Crystal, Symmetry, Method, Field gradient Vzz (Mg) [×10²¹ V/m²], Field gradient's asymmetry (Mg), Quadrupole coupling size (Mg) [MHz], Highest NQR line (Mg) [MHz], Field gradient Vzz (Sn) [×10²¹ V/m²], Field gradient's asymmetry (Sn)
MgGa4Sn, #2, r²SCAN, 1.00, 0.97, 4.79, 1.27, -7.02, 0.63